Calculated properties

crystal  case  method  remark  molecular adsorption energy (negative if bound) [eV]
amorphous SiO2 with 4.1 OH per nm²  methanesulfonic acid adsorbed, 1.45 nm² cell  rev-vdW-DF2//r2SCAN+rVV10  not checked against measurements; one patch of a glass that a learned potential made; the slab has a lower form  -1.16